Calculated properties

| Crystal | Case | Functional | Remark | Quadrupole coupling C_Q of ¹⁷O [MHz] | Field-gradient asymmetry η |
|---|---|---|---|---|---|
| InGaZnO₄ with an amorphous structure | O atom (of a hydroxyl; neighbours In at 2.23 Å (which has 5 O), In at 2.31 Å (6 O), In at 2.34 Å (3 O); H at 0.977 Å; 0.98 Å from the defect) at interstitial H (charge -1; as a hydroxyl; nearest metals In at 2.5 Å, In at 2.5 Å, In at 2.6 Å, Zn at 2.9 Å and Ga at 3.1 Å) | LAK on r²SCAN geometries | such values missed their lab check; a learned potential made the glass; metals trap two of the electrons, and in HSE06 such forms are almost never as stable as charge +1; includes a lasting rearrangement of the glass | -5.34 | 0.25 |